First-principles data

Task: estimate the HSE06-D3(BJ)//r2SCAN+rVV10 result for the etch step (*O)3SiF + HF(g) → (*O)2SiF2 + *OH (HF breaking the Si-O back bond) on a-SiO2 surface at a coverage of 4.1 F nm⁻² (Si site, starting coordination 1 F (1.56 Å) + 3 O (1.61, 1.62, 1.64 Å), rupture of the 1.64 Å bond, lateral cell area 1.45 nm²) (remark: not checked against measurements; one patch of a glass that a learned potential made; one site of one small amorphous model; the surface is metastable, as it has a lower form).
Answer: reactant adsorption energy (negative if bound) -0.26 eV, energy change on forming the product from the separated reactants -1.19 eV and reaction energy at the most favourable site found (product relative to separated reactants) -1.34 eV